With r2SCAN, we obtain for tetragonal HfPd4Au4 [I4/mmm, #139] a formation energy from the elements of -0.47 eV per atom.
With r2SCAN+rVV10, we obtain for a neutral Mo monovacancy (v(Mo)) (next to 3 S and 3 Se) in trigonal MoVS3Se [P3m1, #156] (36-atom cell) a density of states within about 0.4 eV of the Fermi energy of 0.321 states/eV per atom, a spin polarisation near the Fermi level of -21.95 %, a net spin magnetization integrated over the cell of 6.009 Bohr magnetons and a maximum spin magnetic moment on a single atom of 0.963 Bohr magnetons.
Calculations on monoclinic HfZr2TiS4O4 [C2, #5] with r2SCAN yield an orientationally averaged effective hole mass (harmonic average) of 0.360 m₀.
With HSE06, we obtain for orthorhombic Hf2NiC(001) [Cmcm, #63] (10.1 Å film) a density of states within about 0.2 eV of the Fermi energy of 0.296 states/eV per atom.
With WC, we obtain for triclinic ordered Zr0.5Ti0.5Si2(010) [P-1, #2] (10.0 Å film) a work function Φ of 3.66 eV.
Calculations on the (10-10) surface of PtAg5 [P-62m] (4.3 Å film) with HSE06 (remark: doubtful) yield a work function Φ of 4.31 eV.
With r2SCAN+SOC, we obtain for Ta-site Ti (Ti(Ta)) (site 1 of 2) in rhombohedral Ta4Nb3C7 [R-3m, #166] (25% Ti) a density of states within about 0.4 eV of the Fermi energy of 0.321 states/eV per atom.
Calculations on tetragonal MoCo3Al2(101) [P4/mmm, #123] (13.1 Å film) with v2-sregTM yield a work function Φ of 4.19 eV.